DFT results

| compound | symmetry | method | result |
|---|---|---|---|
| ZnPd₃Sb | P2₁/m | r2SCAN meta-GGA | volume-normalized absorption cross section of a small nanosphere in water (400–700 nm) 21 μm²/μm³; volume-normalized absorption cross section of a small nanosphere in water (700–1350 nm) 6.0 μm²/μm³ |
| Zn₁₁Hf₃ | Immm | r2SCAN meta-GGA | mean Hf Bader volume 15.6 Å3; mean Zn Bader volume 15.5 Å3 |
| In2(TeO3)3 | Pnma | r2SCAN meta-GGA | effective mass of electrons 2.70 m0 |
| C₂H₂₀CuLi₂N₆O₂₂P₆ | P1̄ | r2SCAN+rVV10 | formation energy relative to the convex hull 39 meV per atom; E_coh 4.48 eV per atom; density ρ 2.16 g/cm^3 |
| TiLiP₂O₇ | P2₁ | r2SCAN+U | J_s 0.087 T |
| Fe₃CdCs₂F₁₂ | C2/m | HSE06 hybrid DFT | maximum absolute local magnetic moment on Fe (atomic-sphere integration) 4.10 μB; maximum absolute local magnetic moment on F (atomic-sphere integration) 0.12 μB |
| Rh₂RuY₃ | Cmmm | r2SCAN meta-GGA | atomic volume 19.8 Å³ per atom |
| Pd₁₂Sr₂P₇ | P3̄ | r2SCAN meta-GGA | intraband plasma frequency 2.54 eV; RMS Fermi velocity 2.69 ×10⁵ m/s; λ × ρ_0 22.5 ×10⁻¹⁶ Ω m²; plasma frequency along the direction where it is lowest 2.21 eV; maximum plasma frequency 3.09 eV; electrical resistivity times electron mean free path (ρ·λ) for transport along the best axis 16.5 ×10⁻¹⁶ Ω m² |